DFT results

crystal	symmetry	system	experimental value	functional	remark	result
cotunnite-type CaF2	-	(010) facet, 3.6 Å thin film	CaF2 (fluorite, Fm-3m): surface energy = 0.45 J/m² (controlled cleavage)	PBEsol	-	specific surface energy 0.32 J m⁻²
alpha-PbO2-type GeO2	-	(001) facet, 7.2 Å thin film	-	HSE06@PBE	-	electron affinity (EA) 4.99 eV
MnCoCuAl	P4mm	-	-	PBE	not the ground state	magnetic moment per atom 1.14 μB/atom
rhombohedral V6BiSb3	No. 160	-	-	LDA	-	V/N 17.2 Å³ per atom
tetragonal Hg2TeS	No. 115	-	-	PBEsol	doubtful	Voigt–Reuss–Hill shear modulus 10.72 GPa; E_Hill 29.97 GPa; νH 0.399; longitudinal wave speed cL in a polycrystal 2.855 km/s; S-wave velocity of the polycrystalline material 1.173 km/s; Debye temperature from elastic wave velocities 127.3 K
cubic Si4Ge3C	No. 215	-	-	PBEsol	-	average DOS within approximately ±0.4 eV of the Fermi level 0.111 states/eV per atom; mixing enthalpy with respect to F-43m SiGe and F-43m SiC 259.5 meV/atom
orthorhombic CaGa2S4	No. 66	neutral Ga-on-Ca antisite defect (GaCa), 28-atom supercell, elemental reference states	-	SevenNet-0 (machine-learned potential)	-	formation energy E_f 4.44 eV
BaMg2Bi2	P-3m1	Sb substituting for Bi, 1 in 12	-	HSE06@PBE	-	calculated largest eigenvalue gap in the neighborhood of the Fermi level 1.172 eV; calculated electronic gap between occupied and empty levels 1.172 eV
tetragonal MgCdF4	No. 123	neutral Mg-on-Cd antisite defect (MgCd), 24-atom supercell, elemental reference states	-	MACE-MPA-0+D3(BJ) (machine-learned potential)	-	formation energy E_f -3.59 eV
ZrSiC2	Cm	-	-	PBEsol	-	V/N 12.7 Å³ per atom
WMoTe4	P21/m	neutral W vacancy, 24-atom cell	-	optB88-vdW	-	average DOS within approximately ±0.4 eV of the Fermi level 0.478 states/eV per atom
CsSrF3	Pm-3m	-	-	PET-MAD-S 1.6 (machine-learned potential)	-	V/N 21.6 Å³ per atom